Computed values

DFT-HSE06 predicts that CoNi2Sn3 (P-3m1, No. 164) (remark: doubtful: it relaxed to a cell whose proportions differ from the given one's by over 8%) has a theoretical band-gap energy of 0.00 eV.
HISS gives Ta3VCrN5 (R3m) a magnetization M of 0.44 μ_B/atom.
DFT-PBEsol gives trizinc diarsenide (Zn3As2) (P-3m1, No. 164) (fixed Zn3Sb2 cell) an average nearest-neighbour interatomic distance of 2.670 Å and a mean distance d_avg of the 7 nearest atoms from the As site of 2.770 Å.
MACE-MPA-0 (machine-learned potential) gives Nb2VCr2N5 (R3m, No. 160) (remark: without LO-TO splitting) a highest optical phonon frequency at Γ of 499 1/cm.